Simulation summary

- AuAl, (001)-oriented film, thickness ≈ 12 Å, Ge substituted for the outermost Al: PBEsol average nearest-neighbour interatomic distance 2.575 Å, vertical distance between the top and bottom atoms 11.47 Å, distance from a substituent to the closest unsubstituted atom of the slab 2.637 Å